r²SCAN with HSE06 band edges run on chalcopyrite magnesium silicon arsenide in I-42d, tetragonal, substitutional Al on the Si site, at the allowed chemical potentials that minimize its formation energy (remark: further charges may be stable) finished: E_form at the VBM (q = 0) = 1.13 eV, E_form at the VBM (q = -1) = 1.26 eV